First-principles data

At the transition-state theory on r2SCAN+rVV10 level, the reaction AsH3 → AsH2* + H* on bare Si0.5Ge0.5(100), with buckled dimers (p(2×2)) (1.22 nm² cell, gas at 10 Pa) (remark: this method missed its lab check on sticking probabilities; a lower path may exist; one random arrangement of the alloy) shows a Arrhenius activation energy of the reaction from the adsorbed state (250 °C) of 0.23 eV, a log10 of the prefactor of the reaction from the adsorbed state in s⁻¹ (250 °C) of 12.5, a log10 of the rate constant of the reaction from the adsorbed state in s⁻¹ (250 °C) of 10.3, a log10 of the reverse rate constant in s⁻¹ (250 °C) of 2.3 and a log10 of the forward rate per site in s⁻¹, ignoring the reverse reaction (250 °C) of 4.4.

At the r2SCAN+rVV10 level, a C atom (in C5HF6O2; bonded to 3 F and C; C-F 1.33 to 1.35 Å, C-C 1.52 Å) of reacted hexafluoroacetylacetone (enol) (split into C5HF6O2 (on Si) and H (on O)) on dried amorphous SiO2 substrate with exposed, strained silicon sites and 1.4 × 10¹⁴ free OH groups per cm² (coverage 0.69 per nm²) (remark: one small patch, and a learned potential made the glass; the surface is metastable, as it has a lower form; other products may be lower) shows a height above the adsorbate-free surface's top heavy atom of 0.4 Å.